Task: estimate the r2SCAN result for TmMnGe [Pnma].
Answer: E_form -0.71 eV per atom

Q: What does r2SCAN give for MnFeB2 [Amm2]?
A: The E_form is -0.39 eV per atom.

Task: estimate the r2SCAN result for YCa₂SbO₆ [P2₁/c].
Answer: E_form -2.94 eV per atom

Q: What does r²SCAN+rVV10 give for Nb₃Te₄S₂ [C2/m]?
A: The E_form is -0.76 eV per atom.